Simulation summary

We ran r²SCAN on gallium-site boron neighboring gallium-site tin in wurtzite gallium nitride (charge +1, C1 symmetry, atom: the defect's B, with 4 N as neighbours) and found that its single-atom (Einstein) wavenumber (stiffest axis, with all other atoms held) is 660 cm-1, its single-atom (Einstein) wavenumber (middle axis, with all other atoms held) is 620 cm-1 and its single-atom (Einstein) wavenumber (softest axis, with all other atoms held) is 592 cm-1.
We ran r2SCAN with half a core hole on an O atom (neighbours Ga at 1.92 Å (which has 5 O), Zn at 1.93 Å (4 O), Zn at 1.95 Å (4 O), Zn at 2.39 Å (5 O)) in non-crystalline Ga-Zn oxide of metal composition Ga:Zn = 1:2 (defect-free quenched configuration #1, spectral broadening 1 eV, measured ZnO peak used as the energy calibration standard) (remark: such values missed their lab check; a learned potential made the glass) and found that its onset of the O K-edge absorption (where the cross-section reaches 0.25 Mb) is 532.36 eV, its centroid of the O K-edge absorption (over 528 to 548 eV) is 538.98 eV, its peak energy of the O K-edge absorption (1st of 3 peaks) is 535.7 eV, its peak energy of the O K-edge absorption (2nd of 3 peaks) is 541.5 eV and its peak energy of the O K-edge absorption (3rd of 3 peaks) is 545.3 eV.
When the gas-phase dissociative electron attachment e⁻ + Fe(CO)4(PMe3) → Fe(CO)4⁻ + PMe3 is calculated with r2SCAN-D4//ωB97X-D3(BJ) (remark: not checked against measurements; the double hybrid and the other functionals disagree), the thermochemical threshold energy at 0 K is -0.23 eV.
When an O atom (bonded to 3 Ga; 2.84 Å from the defect) at an O vacancy holding one H (charge +1; as H on metal; the missing O was bonded to 3 Ga; nearest metals Ga at 1.8 Å, Ga at 2.2 Å, Ga at 2.3 Å, Ga at 3.1 Å and Ga at 3.6 Å) in amorphous Ga2O3 is calculated with r²SCAN (remark: such values missed their lab check; a learned potential made the glass), the quadrupole coupling C_Q of ¹⁷O is 6.42 MHz and the field-gradient asymmetry η is 0.31.
We ran RPBE on W diffusion along the Σ = 9 (221)[1$\bar{1}$0] symmetric tilt boundary in body-centered cubic Mo (remark: the same calculation in r2SCAN missed its lab check) and found that its migration barrier of the pair of substitutional W and a vacancy on Mo sites (along [1-10]) is 1.55 eV, its migration barrier of the pair of substitutional W and a vacancy on Mo sites (along [11-4]) is 2.08 eV, its migration barrier of the W interstitial or interstitialcy (along [1-10]) is 0.91 eV and its migration barrier of the W interstitial or interstitialcy (along [11-4]) is 2.39 eV.
We ran r2SCAN ΔSCF on r2SCAN+rVV10 geometries on a C atom (in C11H24HfN3; bonded to H, 2 C and Hf; one of 5 alike) of reacted HfCp(NMe2)3 (turned into C11H24HfN3 (with H from the slab, on O)) on β-Si$_{3}$N$_{4}$(0001) (6.0 OH/nm², 6.0 NH/nm²) (areal coverage of 0.67 per square nanometer) (remark: its lab check passed, but had no case like this; the surface is metastable, as it has a lower form; other products may be lower) and found that its core-level C 1s binding energy (from the vacuum level of the adsorbate-free surface, calibrated to one measured line) is 289.68 eV.
We ran r²SCAN on an O atom (bonded to 2 In and 2 Ga; to 1 In, 1 Ga and 1 Zn without the defect; 2.94 Å from the defect) at an O vacancy with one H 3.4 Å away (charge -1; as H on metal; the missing O was bonded to 2 In, 1 Ga and 1 Zn; the metals nearest to the vacant site are In at 1.5 Å, In at 1.8 Å, In at 2.6 Å, In at 2.8 Å and Ga at 3.4 Å) in amorphous oxide with a metal composition of In:Ga:Zn = 2:3:1 (remark: not checked against measurements; a learned potential made the glass; metals trap two of the electrons, and in HSE06 such forms are almost never as stable as charge +1; without the cell's charged background, about 0.2 eV higher per unit of positive charge; with the core hole its sign may differ) and found that its initial-state O 1s binding-energy shift (relative to its element's mean in the defect-free film) is -0.28 eV and its initial-state O 1s binding-energy shift (relative to the same atom without the defect) is 0.18 eV.
When an ordered monolayer of the silanetriol C8H20O3Si (O-H* + R-Si(OH)3 → O-Si(OH)2R* + H2O, R = octyl) on hydroxylated rutile SnO2(110), with 4.7 terminal OH and 4.7 bridging OH per nm² is calculated with rev-vdW-DF2 (remark: this kind of calculation missed its lab check; sensitive to the slab's thickness; the silanes aren't cross-linked), the packing density with the lowest energy per molecule (out of 3.11 and 4.66) is 3.11 molecules/nm².